{"compound": "cubic RuAl", "space_group": "Pm-3m", "system": "unsupported (100) film with a thickness of 0.75 nm, made, 5 atomic layers, Al-terminated on both sides, ordered H adlayer of 5.6 atoms/nm² on the top surface", "method": "DFT-r2SCAN", "remark": "not checked against measurements", "hydrogen adsorption energy ΔE_ads per adatom (referenced to ½ H2, negative if favorable, without zero-point correction) [eV]": -0.03}
{"compound": "cubic IrAl", "space_group": "Pm-3m", "system": "unsupported (110) film with a thickness of 0.64 nm, made, 3-atomic-layer slab, ordered H adsorption on the top side at a coverage of 7.9 × 10¹⁴ atoms/cm²", "method": "PBEsol on rescaled r2SCAN geometries", "remark": "not checked against measurements", "hydrogen adsorption energy ΔE_ads per adatom (referenced to ½ H2, negative if favorable, without zero-point correction) [eV]": -0.78}
{"compound": "MoSi2", "space_group": "I4/mmm", "system": "free-standing 0.68 nm thick (110) film, 3 atomic layers, with 5.6 H atoms/nm² adsorbed in an ordered layer on the top face", "method": "PBEsol on rescaled r2SCAN geometries", "remark": "not checked against measurements", "hydrogen adsorption energy ΔE_ads per adatom (referenced to ½ H2, negative if favorable, without zero-point correction) [eV]": -0.22}
{"compound": "cubic Mo", "space_group": "Im-3m", "system": "unsupported (110) film with a thickness of 2.9 nm, made, 13-atomic-layer slab, ordered H adsorption on the top side at a coverage of 7.1 × 10¹⁴ atoms/cm²", "method": "PBEsol on rescaled r2SCAN geometries", "remark": "not checked against measurements", "hydrogen adsorption energy ΔE_ads per adatom (referenced to ½ H2, negative if favorable, without zero-point correction) [eV]": -0.89}